DFT results

crystal  space group  case  method  min. optical phonon freq. at Γ (imag. as negative) [cm^-1]
2H-GaSb  -  +2% biaxial strain in (101̄0), no Poisson relaxation  PET-OMat-S (machine-learned potential)  41.17
Ti2SnO6  C222  on the lattice of SnGe2O6  SevenNet-l3i5 (machine-learned potential)  -144.7
2H-InAs  -  -  GFN1-xTB (tight binding)  14.89
Cd₂STe  P4̄m2  -  DFT-r2SCAN  42.41
FeCo3Ni  Cm  -  PET-OMat-S (machine-learned potential)  133.7
GaBNAs  P6̄m2  -  PBE+D3(BJ)  34.25
SnSi₅C₆  P3m1  P = 1.5 GPa  GFN1-xTB (tight binding)  79.93
B2 WMo  Pm3̄m  (001) in-plane biaxial strain of -0.75%  EAM (force field)  198.3
Ta₂NbN₃  Amm2  -  SevenNet-0 (machine-learned potential)  99.30
Mg₂PBr  R3m  -  vdW-DF-cx  53.04
Hf₃Nb₃C₂N₄  Cm  -  PET-OMat-S (machine-learned potential)  77.91
Cd₃S₂Te  P3m1  (0001) in-plane biaxial strain of -1%  DFT (LDA)  28.98
CdHgSSe  P3m1  (0001) in-plane biaxial strain of -3%  Stillinger-Weber (force field)  64.84
Ga4P2AsSb  R3m  -  MACE-MPA-0 (machine-learned potential)  43.84
CaZrO₃  P4mm  -  SevenNet-l3i5 (machine-learned potential)  85.35
hexagonal-diamond Ge  P63/mmc  +1.2% biaxial strain in the (0001) plane  DFT-PBE  52.76
NaAg₄Cl₅  C2/m  -  PET-MAD-S 1.6 (machine-learned potential)  33.95
Heusler LaCu₂In  -  -3% axial strain in the [111] direction  WC  89.15
WMoO₆  P4mm  (001) in-plane biaxial strain of -0.75%  PET-MAD-S 1.6 (machine-learned potential)  -139.3
ZrCo₂  Fd3̄m  -  DFT-PBEsol  106.0
NaCuI₂  P4/mmm  -  DFT (LDA)  -56.02
SnSi3  P3m1  +0.8% uniaxial strain along [11-20]  PET-OMAD-S (machine-learned potential)  63.13
TaW₂  Fmmm  +2.4% biaxial strain in (001), no Poisson relaxation  MACE-MPA-0 (machine-learned potential)  106.2
WGe2  I4/mmm  -  DFT-PBEsol  171.2
WNi  P4/mmm  (001) in-plane biaxial strain of +1.6%  DFT-r2SCAN  169.3
Lu2ScAlO6  I4/m  -  SevenNet-0 (machine-learned potential)  -238.5
MgAgAs-type LuAuSn  -  P = 3 GPa  DFT-PBE  132.8
Ta4VC5  C2/m  -  MACE-MPA-0 (machine-learned potential)  101.4
InBi  P4/nmm  +1.2% axial strain in the [001] direction  DFT-PBE  41.60
Sc₂GaAlN₄  Cm  -  PET-OMat-S (machine-learned potential)  107.2
Al₂PAs  Pmn2₁  -  PET-OMat-S (machine-learned potential)  77.26
PbHfO3  P4mm  -  PET-OMAD-S (machine-learned potential)  -54.32